First-principles data

| Crystal | Symmetry | Case | Functional | Remark | Surface formation energy [J m-2] |
|---|---|---|---|---|---|
| (112) tetragonal Br4CdZn surface | I4_1cd, #110 | - | r2SCAN+rVV10 | - | 0.24 |
| CdZnTe2 | I-42d | (100) surface | r2SCAN+rVV10 | - | 0.50 |
| Ag2Mg5Cd3I18 | P321 | (10-11) surface | r2SCAN+rVV10 | perhaps lowered by a distortion | 0.23 |
| D019 Ti3Ga | P63/mmc | (10-10) surface | r2SCAN | - | 2.06 |
| (100) tetragonal BiInPb2 surface | I4/mmm, #139 | - | r2SCAN | - | 0.30 |
| Ta2Re4B3 | Ima2 | (211) surface | r2SCAN+rVV10 | - | 3.44 |
| Ga4Si3P4N12 | P-43n | (110) surface | r2SCAN | - | 2.32 |
| (101) orthorhombic PbRa2 surface | Pnma, #62 | - | r2SCAN | - | 0.52 |
| (101) tetragonal AlHV3 surface | P4_2/mnm, #136 | - | r2SCAN | - | 2.17 |
| (031) orthorhombic AcLaO2Te surface | Cmcm, #63 | - | r2SCAN+rVV10 | - | 0.97 |
| (001) tetragonal As12O20Si surface | I-4, #82 | - | r2SCAN | - | 0.27 |
| orthorhombic vanadium dioxyfluoride (VO2F) | Pnma, #62 | (301) facet | r2SCAN+rVV10 | - | 0.27 |
| (012) orthorhombic AsCs3Te4 surface | Pnma, #62 | - | r2SCAN+rVV10 | - | 0.26 |
| Hg7Ge5F18 | P321 | (10-11) surface | r2SCAN+D4 | - | 0.19 |
| rhombohedral beryllium orthovanadate (Be3V2O8) | R3, #146 | (21-31) facet | r2SCAN | may be polar | 0.96 |
| (100) monoclinic AsCuSeTe surface | P2_1/c, #14 | - | r2SCAN | - | 0.04 |
| (311) monoclinic BiInLaSb surface | C2/m, #12 | - | r2SCAN+rVV10 | - | 0.68 |
| (001) tetragonal Mo5Re4Ti2W3 surface | P4/mmm, #123 | - | PBEsol | - | 3.54 |
| wurtzite BeTe | P63mc | (10-10) surface | r2SCAN+rVV10 | - | 0.54 |
| (02-21) rhombohedral NaO6SbTi2 surface | R3, #146 | - | r2SCAN | - | 0.78 |
| (01-13) trigonal La3Sb5Sc3Te surface | P3m1, #156 | - | r2SCAN | - | 0.65 |
| (11-20) trigonal Cd3Mg7S8Se2 surface | P3m1, #156 | - | r2SCAN | - | 0.52 |
| (01-12) trigonal Ba6CoO18Sc2Ta3 surface | P-3m1, #164 | spin polarisation off | r2SCAN+rVV10 | - | 1.45 |
| (11-2) double perovskite O6SbScSr2 surface | P2_1/c, #14 | - | r2SCAN | - | 1.48 |